First-principles data

[DFT-r2SCAN] near-interface Si dangling-bond defect backed by one Si and two O in SiO₂ on Si(001) (model 2), 0.9 Å into the amorphous SiO2 from interface 1, total charge 0, reaction: Si• + HCl → Si-Cl + H (remark: one path at one site in one model; a route with other bond changes is lower; only H's modes are counted; not checked against measurements): zero-point energy correction to the forward activation energy, with hydrogen = -0.177 eV, zero-point energy contribution to the forward reaction barrier for deuterium = -0.125 eV, ΔZPE of the reverse barrier with hydrogen = 0.014 eV, zero-point shift of the backward barrier, ²H = 0.010 eV, change in reaction energy due to zero-point energy, for hydrogen = -0.190 eV, zero-point energy contribution to ΔE of reaction, with deuterium = -0.135 eV
[DFT-r2SCAN] Si dangling bond backed by three Si atoms near the interface of SiO₂ on Si₀.₇₅Ge₀.₂₅(001) under strain to Si, 0.8 Å into the Si0.75Ge0.25 from interface 2, total charge +1, reaction: Si-H + H on an anion → bare Si + H2 (remark: one path at one site in one model; the H2 is bound to the site; the reactants have a lower arrangement; only H's modes are counted; the same calculation in HSE06 missed its lab check): zero-point energy correction to the forward activation energy, with hydrogen = -0.118 eV, zero-point energy contribution to the forward reaction barrier for deuterium = -0.084 eV, ΔZPE of the reverse barrier with hydrogen = 0.004 eV, zero-point shift of the backward barrier, ²H = 0.003 eV, change in reaction energy due to zero-point energy, for hydrogen = -0.122 eV, zero-point energy contribution to ΔE of reaction, with deuterium = -0.086 eV